First-principles data

GaAl4Sb5 (I-4m2), (100) surface, 6.5 Å film by GGA-PBEsol (remark: doubtful) => work function 4.9 eV